Simulation summary

Ga5AlN2P4 (Cm), -2% uniaxial strain along [010] by GGA-PBEsol -> lattice constant a 13.60 Å, lattice parameter b 3.548 Å, c-axis length 8.607 Å, crystal density 4.381 g cm⁻³, mean NN distance 2.123 Å, shortest N nearest-neighbour distance 1.971 Å
Sr3HfTiO7 (I4mm), +2.4% uniaxial strain along [100] by PET-OMAD-S (machine-learned potential) -> ΔE vs. the undeformed cell 5.882 meV per atom, tension-positive uniaxial stress 5.569 GPa
In2Li4PbSn (No. 166) by GGA-PBE -> E_form -0.30 eV atom⁻¹
2H-I2Pb, +3% (0001) biaxial strain, out-of-plane dimension fixed by GW (G₀W₀@PBE) -> theoretical energy gap 3.11 eV [measured: unstrained I2Pb (hexagonal, P-3m1): band gap = 2.32 eV (298 K)]
Co7Fe3 (No. 38), -2% (001) biaxial strain by GGA-PBEsol -> distance from iron to the furthest atom in its first coordination sphere 2.490 Å, strain perpendicular to the (001) plane 1.389 %
ordered W0.5Mo0.5S2 (No. 187), +3% (0001) biaxial strain by GFN1-xTB (tight binding) (remark: doubtful: it relaxed to a cell whose proportions differ from the given one's by over 8%) -> electron effective mass m* 0.78 m₀
F2Zn (No. 136), cell parameters taken from NiF2 by r²SCAN -> theoretical energy gap 4.30 eV [measured: unstrained F2Zn (P42/mnm): band gap = 7.0 eV]
CaVBO4 (Ccc2) by r²SCAN -> largest atomic spin magnetic moment 1.860 Bohr magnetons
NbTaV (No. 74), -0.75% (001) biaxial strain by GGA-PBE -> lattice constant a 5.158 Å, lattice parameter b 5.266 Å, c-axis length 7.418 Å, crystal density 10.71 g cm⁻³, mean NN distance 2.743 Å, shortest V nearest-neighbour distance 2.579 Å
GeMgP2 (No. 122) by GGA-PBEsol -> theoretical energy gap 1.29 eV [measured: GeMgP2 (sphalerite, F-43m): band gap = 2.0 eV]
Al2Ga3N6Sc (No. 157), -0.5% (0001) biaxial strain by GGA-PBEsol -> orientationally averaged effective hole mass (harmonic average) 1.761 m₀, ΔE vs. the undeformed cell 0.787 meV per atom, mean in-plane stress σ∥ (positive = tensile) -1.870 GPa
AsGe2SbTe5 (No. 156), uniaxial strain ∥ [1-100]: -2.4%, transverse dimensions constant by rev-vdW-DF2 (remark: doubtful: the gap is so narrow that the bands may be crossed or inverted) -> theoretical energy gap 0.07 eV
CsCu4As3 (P4/mmm) by r²SCAN -> atomic volume 20.7 Å^3/atom
AlLa2O6Sc (No. 123) by CHGNet 0.3.0 (machine-learned potential) -> bulk modulus 183 GPa
InNa3 (No. 225) by PET-OMat-S (machine-learned potential) -> E_form -0.07 eV atom⁻¹
Ag2MgS4Sn (No. 82) by r²SCAN (remark: doubtful: it includes the strain energy of another functional's geometry) -> E_form -0.68 eV atom⁻¹
W (Im-3m) by WC -> density of states N(E) averaged over approximately EF ± 0.2 eV 0.456 states/eV per atom, mean Fermi speed 8.052 10⁵ m/s, VRH shear modulus G 154.9 GPa, Hill Young's modulus EH 400.3 GPa, second-order elastic constant C11 542.3 GPa, second-order elastic constant C12 211.3 GPa [measured: shear modulus = 153 GPa (bcc), Young's modulus = 407 GPa (wire), C11 = 501 GPa (bcc), C12 = 204.53 GPa (bcc, single crystal, 300 K, adiabatic)]
GaNi2Sb (No. 31), uniaxial [001] strain of +2.4% by MACE-MPA-0 (machine-learned potential) -> atomic volume 15.7 Å^3/atom
ordered HgS0.5Se0.5 (No. 156) by r²SCAN (remark: doubtful: it includes the strain energy of another functional's geometry) -> E_form -0.20 eV atom⁻¹
Ga3PAsSb (P3m1) by PET-MAD-S 1.6 (machine-learned potential) -> VRH shear modulus G 38.50 GPa, Hill Young's modulus EH 95.62 GPa, second-order elastic constant C11 116.0 GPa, second-order elastic constant C12 35.34 GPa, second-order elastic constant C13 29.82 GPa, second-order elastic constant C33 134.0 GPa
ordered In0.25Ga0.25Al0.5Sb (No. 6) by PET-OMat-S (machine-learned potential) -> min. optical phonon freq. at Γ (imag. as negative) 32.56 cm-1
LuCrO3 (Pnma) by r²SCAN (remark: not the ground state) -> largest atomic spin magnetic moment 2.380 Bohr magnetons [measured: ordered moment = 2.5 μB (orthorhombic perovskite, for Cr, neutron diffraction)]
Al3Mo (No. 139) by GGA-PBEsol -> lattice constant a 3.775 Å, c-axis length 8.317 Å, crystal density 4.955 g cm⁻³, mean NN distance 2.670 Å, shortest Mo nearest-neighbour distance 2.670 Å, distance from molybdenum to the furthest atom in its first coordination sphere 2.808 Å
InGa2N3 (R3) by GGA-PBEsol -> crystal density 6.472 g cm⁻³, mean NN distance 1.975 Å, lattice constant a 5.716 Å, c-axis length 16.12 Å, average distance from the N site to its 4 nearest neighbors 2.022 Å
CuGaTe2 (No. 166) by optB88-vdW (remark: doubtful: it includes the strain energy of another functional's geometry) -> E_form -0.10 eV atom⁻¹ [measured: CuGaTe2 (I-42d): formation enthalpy = -168.2 kJ/mol]
Se2Ti, sheet by HSEsol (remark: doubtful: this k-mesh is coarse for a metal) -> E_vac − EF 5.26 eV
CoIrNb2 (No. 123) by vdW-DF-cx -> density of states N(E) averaged over approximately EF ± 0.4 eV 1.016 states/eV per atom
AlGaInP3 (No. 156) by GW (G₀W₀@PBE) -> theoretical energy gap 1.89 eV
CuNi (No. 221) by GGA-PBEsol -> crystal density 9.360 g cm⁻³, mean NN distance 2.415 Å, lattice constant a 2.789 Å, closest interatomic contact involving nickel 2.415 Å
S3W (No. 221) by GGA-PBEsol -> atomic volume 24.9 Å^3/atom
FeIn2 (No. 69) by rSCAN -> magnetic moment per atom 0.00 Bohr magnetons per atom
GaNaTe2 (No. 140), cell parameters taken from NaInTe2 by LDA -> second-order elastic constant C11 23.05 GPa, second-order elastic constant C12 24.05 GPa, second-order elastic constant C13 2.21 GPa, second-order elastic constant C33 64.90 GPa, second-order elastic constant C44 3.78 GPa